Computed values

r²SCAN+rVV10 predicts that cubic TmTl(110) deposited on cubic TaN(100) has a work of separation of 2.21 J/m2, a shortest interfacial contact distance of 2.30 Å and a ΔΦ (film relative to the substrate) of 0.898 eV.
r²SCAN+rVV10 predicts that cubic Ag(111) deposited on cubic Cu(111), lattice match 2 has a work of separation of 2.62 J/m2, a shortest interfacial contact distance of 2.50 Å and a ΔΦ (film relative to the substrate) of -0.358 eV.
r²SCAN+rVV10 predicts that Fm-3m NaBr(110) on R-3c Al2O3(0001) has a work of separation of 1.02 J/m2, a shortest interfacial contact distance of 2.30 Å and a potential step due to the interface dipole of 0.326 eV.
r²SCAN+rVV10 predicts that hexagonal Nb<sub>2</sub>AlC(0001) deposited on hexagonal HfB<sub>2</sub>(0001) has a work of separation of 7.89 J/m2, a shortest interfacial contact distance of 2.47 Å and a ΔΦ (film relative to the substrate) of -1.46 eV.
r²SCAN+rVV10 predicts that cubic Rb<sub>2</sub>O(111) deposited on cubic RbF(100) has a work of separation of 0.270 J/m2, a shortest interfacial contact distance of 2.84 Å and a potential step due to the interface dipole of -0.267 eV.
r²SCAN+rVV10 predicts that Fm-3m DyH2(111) on Fm-3m YH2(111), fit 2 has a work of separation of 0.943 J/m2, a shortest interfacial contact distance of 2.26 Å and a ΔΦ (film relative to the substrate) of 0.0352 eV.
r²SCAN+rVV10 gives cubic Cu(110) deposited on cubic InP(110) (remark: this method failed a lab check: work of separation) a work of separation of 1.84 J/m2.
r²SCAN+rVV10 predicts that cubic ZnSe<sub>2</sub>(110) deposited on tetragonal AgGaTe<sub>2</sub>(110) has a work of separation of 0.561 J/m2, a shortest interfacial contact distance of 2.48 Å and a potential step due to the interface dipole of -0.0317 eV.
r²SCAN+rVV10 gives hexagonal Zr<sub>2</sub>InN(0001) deposited on hexagonal Cr<sub>2</sub>AlC(0001) a work of separation of 4.95 J/m2, a shortest interfacial contact distance of 2.65 Å and a ΔΦ (film relative to the substrate) of -0.170 eV.
r²SCAN+rVV10 predicts that cubic KMnF<sub>3</sub>(100) deposited on tetragonal BiOI(001) has a work of separation of 0.351 J/m2, a shortest interfacial contact distance of 2.96 Å and a potential step due to the interface dipole of -0.585 eV.
r²SCAN+rVV10 predicts that hexagonal Ti(0001) deposited on cubic TiW(111) [bcc (111)] has a work of separation of 4.88 J/m2, a shortest interfacial contact distance of 2.49 Å and a ΔΦ (film relative to the substrate) of 0.221 eV.
r²SCAN+rVV10 gives tetragonal Nb<sub>4</sub>O<sub>5</sub>(100) deposited on hexagonal WC(10-10) a work of separation of 4.06 J/m2, a shortest interfacial contact distance of 2.00 Å and a ΔΦ (film relative to the substrate) of -0.942 eV.
r²SCAN+rVV10 predicts that hexagonal Hf(10-11) deposited on monoclinic Ca<sub>3</sub>WO<sub>6</sub>(10-1) (remark: this method failed a lab check: work of separation) has a work of separation of 2.74 J/m2.
r²SCAN+rVV10 gives cubic Cs<sub>2</sub>SnCl<sub>6</sub>(100) deposited on tetragonal Ca<sub>4</sub>Sb<sub>2</sub>O(001) a work of separation of 0.171 J/m2, a shortest interfacial contact distance of 3.01 Å and a potential step due to the interface dipole of -0.875 eV.
r²SCAN+rVV10 predicts that monoclinic Pt<sub>5</sub>Se<sub>4</sub>(001) deposited on cubic CoAl(110) has a work of separation of 2.06 J/m2, a shortest interfacial contact distance of 2.34 Å and a ΔΦ (film relative to the substrate) of 0.331 eV.
r²SCAN+rVV10 predicts that cubic TiW(110) [bcc (110)] deposited on tetragonal HfSiO<sub>4</sub>(101) (remark: this method failed a lab check: work of separation) has a work of separation of 1.93 J/m2.